Computed values

When Pb2SeS (P4/mmm, #123) is calculated with HSE06 (remark: doubtful: it includes the strain energy of another functional's geometry), the mixing energy relative to PbSe and PbS in the Fm-3m structure is 13.51 meV per atom.